First-principles data

Calculations on ordered Sn$_{0.8}$Ge$_{0.1}$Si$_{0.1}$ (space group I$\bar{4}$) with PET-OMAD-S (machine-learned potential) yield a ΔH$_{f}$ of 0.04 eV/atom.